Simulation summary

crystal & system & method & remark & segregation energy from a substitutional site in bulk RuAl (negative if bound) (most stable site) [eV] \\
\hline
Cu on a Ru site at the Σ7 (321)[-111] symmetric tilt grain boundary of CsCl-structured RuAl & one solute atom per 1.00 nm² & r²SCAN & not checked against measurements & -0.57 \\